First-principles data

| Crystal | Case | Method | Remark | Result |
|---|---|---|---|---|
| amorphous Si66Ta24Sc10 oxide | - | r2SCAN meta-GGA | a learned potential made the glass | theoretical gap with tail states 3.917 eV |
| amorphous Y2O3 | Hf on Y's site | HSE06 hybrid DFT | this method missed its lab check; a learned potential made the glass; only 3 of 6 sites gave a value | standard deviation over sites of the vertical level above valence band (charge 0 to +1) 0.34 eV |
| a-Mo63Si37 | - | r2SCAN meta-GGA | a learned potential made the glass | harmonic heat capacity (100 K) 0.172 J/(g K); harmonic heat capacity (150 K) 0.238 J/(g K); harmonic heat capacity (200 K) 0.276 J/(g K); harmonic heat capacity (250 K) 0.299 J/(g K); harmonic heat capacity (300 K) 0.313 J/(g K); harmonic heat capacity (400 K) 0.329 J/(g K) |
| non-crystalline SiO2-Al2O3-Li2O (molar ratio 74.2:20.8:5) | - | r2SCAN with HSE06's shift | a learned potential made the glass | theoretical Tauc gap 6.645 eV; refractive index at 633 nm 1.520 |